With PBEsol, we obtain for SrCuSCl (P4/nmm) a lowest q = 0 optical phonon frequency ν_opt (minus sign if imaginary) of -38.24 cm⁻¹.

With r²SCAN, we obtain for CaMoF6 (R-3m) a calculated band gap E_g of 0.00 eV.